First-principles data

We ran DFT-HSE06 on the (010) surface of InGa2As2Sb (Cm) (10.5 Å film) and found that its theoretical band gap is 1.33 eV.